DFT results

monoclinic HfO2, Si_Hf-O_i associate, charge 0, on the O site with 4 Hf at 2.14 to 2.25 Å, atom: O with 3 Hf at 2.03 to 2.07 Å and 1 O at 2.28 Å, 2.3 Å from the defect by r2SCAN -> Bader charge of O (ground state) -1.26 e, change in the Bader charge of O (from the perfect crystal) 0.09 e